DFT results

| formula | case | method | remark | result |
|---|---|---|---|---|
| m-HfO2 (110) slab in vacuum (P21/c, 6 cation layers) | nothing adsorbed on either face | r2SCAN+rVV10 | not checked against measurements | average Bader charge per cation in cation layer 1 from each surface, both sides averaged 2.58 e; average Bader charge per cation in cation layer 2 from each surface, both sides averaged 2.63 e; average Bader charge per cation in cation layer 3 from each surface, both sides averaged 2.64 e |
| a free-standing (100) film of 12 cation layers cut from polar orthorhombic (Pca21) Hf0.5Zr0.5O2 | polar axis c, Hf and Zr in alternate planes, bare | r2SCAN+rVV10 | not checked against measurements | mean QTAIM charge of the cations in cation plane 1 from the surface at the positive end of the polarization 2.59 e; mean QTAIM charge of the cations in cation plane 2 from the surface at the positive end of the polarization 2.66 e; mean QTAIM charge of the cations in cation plane 3 from the surface at the positive end of the polarization 2.67 e; mean QTAIM charge of the cations in cation plane 4 from the surface at the positive end of the polarization 2.67 e; mean QTAIM charge of the cations in cation plane 5 from the surface at the positive end of the polarization 2.67 e; mean QTAIM charge of the cations in cation plane 6 from the surface at the positive end of the polarization 2.67 e |
| free-standing ZrO2 slab (parent phase: polar orthorhombic Pca21, orientation: (011), cation layers: 4) | polar c axis, bare surfaces, positive and negative faces defined by the polarization before relaxation | r2SCAN+rVV10 | not checked against measurements; the film left that phase as it relaxed, and what it became depends on the search | mean QTAIM charge of the cations in cation plane 1 from the surface at the positive end of the polarization 2.61 e; mean QTAIM charge of the cations in cation plane 2 from the surface at the positive end of the polarization 2.63 e; mean QTAIM charge of the cations in cation plane 3 from the surface at the positive end of the polarization 2.63 e; mean QTAIM charge of the cations in cation plane 4 from the surface at the positive end of the polarization 2.61 e |